Li3Ga3Te2S4 in I-42d
functional: r2SCAN
ρ_calc: 3.71 g/cm3
ΔE vs. competing phases: 29 meV per atom
cohesive energy of the solid: 3.48 eV per atom

SiO₂ (001) [I4̄2d] deposited on ZnSb₂O₆ (100)
functional: r2SCAN+rVV10 with HSE06 band edges
valence band offset (film relative to the substrate): 0.367 eV
conduction band offset (film relative to the substrate): 5.38 eV